Formula & Space group & Method & Result \\
\hline
Ca$_5$Ge$_2$As$_6$ & No. 55 & r2SCAN meta-GGA & average net Bader charge per Ca atom 1.43 e; average net Bader charge per Ge atom 0.34 e; average net Bader charge per As atom -1.31 e \\
SnBi$_2$Te & No. 129 & r²SCAN+rVV10 & average net Bader charge per Sn atom 0.64 e; average net Bader charge per Bi atom 0.02 e; average net Bader charge per Te atom -0.67 e \\